DFT results

According to HSE06 hybrid DFT, Li on Hf's site in monoclinic HfO2 [P21/c] (net spin 3 μB at charge +2 and 2 μB at charge +1) (remark: the same atoms are lower as another defect; the spin is unsure; the host also self-traps holes; such energies were too low in their lab check) has a vertical excitation energy from the VBM to the defect level, initial charge state +2 of 1.51 eV.